Calculated properties

Formula & Space group & Functional & Result \\
\hline
Ti$_{2}$FeCoIr$_{2}$In$_{2}$ & P-4m2 & r²SCAN & mean atoms-in-molecules (AIM) basin volume for Ti 9.7 Å³; mean atoms-in-molecules (AIM) basin volume for Fe 13.6 Å³; mean atoms-in-molecules (AIM) basin volume for Co 13.7 Å³; mean atoms-in-molecules (AIM) basin volume for Ir 22.4 Å³; mean atoms-in-molecules (AIM) basin volume for In 15.1 Å³ \\
K$_{3}$Hg$_{2}$SbO$_{6}$ & C2/m & r²SCAN & mean Bader charge on potassium atoms 0.84 e; mean Bader charge on mercury atoms 0.93 e; mean Bader charge on antimony atoms 2.93 e; mean Bader charge on oxygen atoms -1.22 e \\
SrLaPd2 & P21/m & r²SCAN & elastic tensor component C$_{46}$ 2.4 GPa \\
PaIrPd$_{2}$ & P4/mmm & r²SCAN & formation enthalpy -0.85 eV atom⁻¹ \\